Calculated properties

At the r²SCAN+rVV10 level, SiMe3(NEt2) adsorbed on amorphous Al2O3 with 7.2 OH per nm² (adsorbed without dissociation, 0.90/nm²) (remark: one small patch, and a learned potential made the glass; the surface is metastable, as it has a lower form) shows a d_min(H···N) for O-H···N hydrogen bonds donated by the surface of 1.67 angstrom, a maximum adsorption-induced Si–N bond length change of 0.051 angstrom, a maximum adsorption-induced C–N bond length change of 0.025 angstrom and a maximum adsorption-induced Si–C bond length change of -0.016 angstrom.
At the HSE06 on r²SCAN geometries level, an O atom (bonded to 1 In and 2 Ga; 2.31 Å from the defect) at an O vacancy holding two H (charge +2; as one H on metal and a hydroxyl; the missing O was bonded to 1 In and 2 Ga; nearest metals Ga at 1.8 Å, Ga at 1.9 Å, In at 2.4 Å, Ga at 3.4 Å and In at 3.8 Å) in amorphous oxide of In and Ga in the atomic ratio 1:1 (remark: such values missed their lab check; a learned potential made the glass) shows a C_Q(¹⁷O) of 4.55 MHz.
According to PBEsol ΔSCF on r²SCAN+rVV10 geometries, an I atom (bonded to 3 Cu of the surface; one of 4 alike) of reacted GeI4 (split into GeI (on Cu) and 3 × I (on Cu)) on pristine copper (111) substrate (surface concentration Γ = 1.14 nm⁻²) (remark: not checked against measurements; other products may be lower) has a ΔBE(I 3d5/2) vs. I bonded to Ge in GeI4(g) (adsorbate-free surface work function Φ added) of -2.11 eV.
At the harmonic transition-state theory on RPBE//rev-vdW-DF2 level, the reaction CHOH* → CH* + OH* on Ir(111) precovered with 7.8 CH per nm² (surface cell area 1.03 nm²) shows a log10 of the forward rate constant in s⁻¹ at 200 °C of 2.9, a log10 of the forward rate constant in s⁻¹ at 300 °C of 4.6, a log10 of the forward rate constant in s⁻¹ at 400 °C of 5.8 and a base-10 logarithm of the per-site reverse rate constant in s⁻¹ at 300 °C and unit coverages of 5.1.
According to transition-state theory with Eckart tunneling on CCSD(T)//ωB97X-D3(BJ), the gas-phase protolysis TiF4 + HCl → TiClF3 + HF (remark: the same calculation in ωB97M-V missed its lab check on rates; its basis overbinds saddles with such heavy atoms, so the barrier is probably too low) has a log₁₀ of the rate coefficient in cm³ molecule⁻¹ s⁻¹ at 100 °C in the high-pressure limit of -19.8, a log₁₀ of the rate coefficient in cm³ molecule⁻¹ s⁻¹ at 200 °C in the high-pressure limit of -18.3, a log₁₀ of the rate coefficient in cm³ molecule⁻¹ s⁻¹ at 300 °C in the high-pressure limit of -17.3 and a log₁₀ of the rate coefficient in cm³ molecule⁻¹ s⁻¹ at 400 °C in the high-pressure limit of -16.5.
According to PBEsol on r²SCAN+rVV10 geometries, a slab model of the orthorhombic Pca21 ZrO2 (001) surface (free-standing, 6 cation layers) (bulk polarization along c, both surfaces with 3 H2O adsorbed apiece per 27 Å² cell, surface polarity assigned as cleaved) (remark: not checked against measurements; the film left that phase as it relaxed, and what it became depends on the search) has a slab energy in excess of the bulk crystal and free H2O at 0 K, divided by the total area of both surfaces of -0.619 J m⁻² and a formation energy relative to monoclinic P21/c bulk and gas-phase H2O at 0 K of -119.7 meV per cation.
At the rev-vdW-DF2 on r²SCAN+rVV10 geometries level, one Nb atom on free-standing pristine monolayer 1T-HfS2 (remark: the same calculation in r2SCAN+rVV10 missed its lab check; may not be converged) shows an E_b at the lowest-energy site, relative to the free atom (positive = bound) of 5.27 eV and a ΔE_TS for atom permeation, referenced to the gas-phase atom of -2.58 eV.
At the B2GP-PLYP-D3(BJ)//ωB97X-D3(BJ) level, the gas-phase dissociative ionization e⁻ + Ru(allyl)Cl(CO)3 → Ru(allyl)(CO)3 + Cl⁺ + 2 e⁻ (remark: not checked against measurements) shows a thermochemical reaction threshold ΔE(0 K) of 16.35 eV.
According to r²SCAN+rVV10, one CH4 molecule on free-standing pristine graphene (at the physisorption minimum) has a distance d_CM along the surface normal from the sheet's mid-plane to the centre of mass of 3.34 angstrom, a Bader charge q of the molecule of 0.00 e, a shortest distance from the molecule's C to the sheet's C of 3.38 Å, a shortest interatomic distance between the molecule's hydrogen and the sheet's carbon of 3.14 angstrom, a longest C-H bond length in the molecule of 1.091 Å and a maximum atomic displacement in the sheet of 0.03 angstrom.
According to HSE06 on r²SCAN geometries, an added Al atom in a-MgAl2O4 (Fermi energy at midgap) (remark: not checked against measurements; a learned potential made the glass) has an equilibrium charge state of 3 e.
According to r²SCAN+rVV10 on rescaled rev-vdW-DF2 geometries, Pd substituting for one Si atom at a depth of 0.6 Å in Si-terminated C54 TiSi2(111) (axes chosen so that a < b < c) (remark: the same calculation in rev-vdW-DF2 missed its lab check on pure metals; the clean surface is partly reconstructed; metastable, as a structure with a displaced host atom lies lower) has a substitution energy E_sub (Pd on the Si site, elemental solid reference states) of 0.57 eV and a ΔE_seg (this site minus the equivalent site at 4.4 Å depth) of -0.17 eV.
At the LC-ωPBE-D3(BJ)/SMD//B3LYP-D4 with no outer waters and a literature proton hydration energy level, the formation of neutral [Fe(C2O4)(OH)(H2O)3] and H⁺ from the [Fe(C2O4)(H2O)4]⁺ cation in water (ligand, in any protonation state: oxalate) (remark: the same calculation in ωB97M-V/SMD missed its lab check; the method's mean absolute error on like measurements is 4.1 log units) shows a dissociation constant (pKa, 25 °C) of 0.3.